Computed values

Calculations on Ti(NO3)4 (P2_1/c) with r2SCAN+rVV10 yield a formation enthalpy of -0.8 eV per atom.
Calculations on MgBe3S4 (I-42m) with DFT (r2SCAN) yield a formation enthalpy of -1.3 eV per atom.
Calculations on CoNiSi (C2/m) with DFT (r2SCAN) yield a formation enthalpy of -0.3 eV per atom.
Calculations on monazite-type NdAsO4 with r2SCAN+rVV10 yield a formation enthalpy of -2.6 eV per atom.
Calculations on BeMoN2 (P6_3mc) with r2SCAN+rVV10 yield a formation enthalpy of -1.0 eV per atom.
With DFT (r2SCAN), we obtain for LiNbO3-type LiTaO3 a formation enthalpy of -2.9 eV per atom. In experiments on it, the formation enthalpy is -1419.2 kJ/mol, or -2.9418 eV/atom (hexagonal, 298 K).
With DFT (r2SCAN), we obtain for chalcopyrite CdGeP2 a formation enthalpy of -0.2 eV per atom. As measured, it has a formation enthalpy of -97.2 kJ/mol.
Calculations on AgRhS2 (R3m) with r2SCAN+rVV10 yield a formation enthalpy of -0.4 eV per atom.
With DFT (r2SCAN), we obtain for Hf6MoZn5 (Cmmm) a formation enthalpy of -0.3 eV per atom.
Calculations on CdSc2O4 (Pnma) with HSEsol yield a formation enthalpy of -3.0 eV per atom.
With r2SCAN+rVV10, we obtain for NH4In4Br5 (Cmm2) a formation enthalpy of -0.7 eV per atom.
With DFT (r2SCAN), we obtain for CaGe3Si4 (P-3m1) a formation enthalpy of -0.2 eV per atom.
Calculations on NiPtO2 (I4_122) with r2SCAN+U yield a formation enthalpy of -0.8 eV per atom.
Calculations on Mg3Hg (Pm-3m) with DFT (r2SCAN) yield a formation enthalpy of -0.1 eV per atom. Measurements on Mg3Hg (phase not stated) find a formation enthalpy of -84.5 kJ/mol (298 K, Knudsen effusion mass spectrometry).
With DFT (r2SCAN), we obtain for VMoO5F (Pc) a formation enthalpy of -2.3 eV per atom.
With hybrid DFT (HSE06), we obtain for Ca2As2O7 (Imma) a formation enthalpy of -2.0 eV per atom.